DFT results

hexagonal-diamond Ge, +2.4% biaxial strain in the (0001) plane; GFN1-xTB (tight binding); strain energy: 11.86 meV atom⁻¹; average in-plane stress (tensile positive): 3.049 GPa
Sn4S5Se3 in P3m1, no. 156, +0.8% biaxial strain in the (0001) plane; MACE-MPA-0+D3(BJ) (machine-learned potential); strain energy: 1.356 meV atom⁻¹; average in-plane stress (tensile positive): 1.129 GPa